{"formula": "Mo3Ag", "sg": "Pm-3m", "xc": "DFT-r2SCAN", "calculated bandgap [eV]": 0.00}
{"formula": "AuIn", "sg": "Imma", "xc": "DFT-PBEsol", "length of lattice vector a [Å]": 2.887, "b [Å]": 5.028, "c [Å]": 11.21, "ρ [g/cm³]": 12.72, "nearest-neighbor distance averaged over all atoms [Å]": 2.887}
{"formula": "Sc2InGa3N6", "sg": "Amm2", "xc": "PET-MAD-S 1.6 (machine-learned potential)", "heat of formation [eV atom⁻¹]": -0.78}
{"formula": "In2GaAlN4", "sg": "Pm", "case": "-1% uniaxial strain along [010]", "xc": "DFT-r2SCAN", "length of lattice vector a [Å]": 5.492, "b [Å]": 3.303, "c [Å]": 5.800, "ρ [g/cm³]": 6.035, "nearest-neighbor distance averaged over all atoms [Å]": 1.963, "shortest Al–X distance (X in the first shell) [Å]": 1.860}
{"formula": "Li2PdH4", "sg": "I4/mmm", "xc": "DFT-PBEsol", "compression modulus [GPa]": 33}
{"formula": "HfSiC2", "sg": "P3m1", "case": "-1% uniaxial deformation along [0001]", "xc": "DFT-PBE", "conduction-band effective mass [m₀]": 0.31}
{"formula": "ZrS2 (zirconium disulphide)", "sg": "I-42d", "xc": "DFT-PBEsol", "G_VRH [GPa]": 4.89, "Young's modulus E in the Hill approximation [GPa]": 12.21, "elastic modulus C11 [GPa]": 12.84, "elastic modulus C12 [GPa]": 1.06, "elastic modulus C13 [GPa]": 9.95}
{"formula": "Ga3Al2N2Sb3", "sg": "Imm2", "xc": "PET-MAD-S 1.6 (machine-learned potential)", "minimum optical phonon frequency ω_min at the Γ point (imaginary modes negative) [cm^-1]": 57.80}